Calculated properties

## Ba3P [#166]
r²SCAN+rVV10 results
plasma frequency along the b axis: 0.60 eV
unscreened plasma frequency along c: 0.06 eV
ħω_p (largest principal component): 0.60 eV

## BiAlSe2 [R-3m]
r²SCAN+rVV10 results
plasma frequency along the b axis: 5.60 eV
unscreened plasma frequency along c: 0.71 eV
ħω_p (largest principal component): 5.60 eV

## Bi2MgNa2 [#129]
r²SCAN+rVV10 results
plasma frequency along the b axis: 5.28 eV
unscreened plasma frequency along c: 0.34 eV
ħω_p (largest principal component): 5.28 eV